Computed values

When an O atom (bonded to 2 In and 1 Ga; 3.99 Å from the defect) at interstitial H (charge -1; as H on metal; nearest metals Ga at 1.5 Å, Ga at 2.5 Å, Ga at 2.6 Å, Zn at 3.2 Å and Ga at 3.4 Å) in InGaZnO₄ (amorphous, low density, 5.53 g/cm³) is calculated with r2SCAN (remark: not checked against measurements; a learned potential made the glass; usually not the lowest form at this charge; includes a lasting rearrangement of the glass; without the cell's charged background, about 0.2 eV higher per unit of positive charge; with the core hole its sign may differ), the initial-state O 1s core-level shift (CLS) from the mean O binding energy in the defect-free film is -0.06 eV and the initial-state O 1s core-level shift (CLS) from the same atom's binding energy in the pristine structure is -0.39 eV.